{"compound": "reaction Ru(dmbd)(CO)* → Ru(CO)* + dmbd* on Ru(10-15)", "system": "dmbd: 2,3-dimethylbutadiene", "method": "harmonic transition-state theory on RPBE//rev-vdW-DF2", "remark": "the saddle has no imaginary mode on a rigid slab; the barrier may be too low, as DFT didn't follow the whole path", "log10(kf/s⁻¹) at 200 °C": 9.2, "log10(kf/s⁻¹) at 300 °C": 9.9, "log10(kf/s⁻¹) at 400 °C": 10.4, "common logarithm of the rate constant of the back reaction in s⁻¹ per site, at 300 °C and unit coverages": 4.8}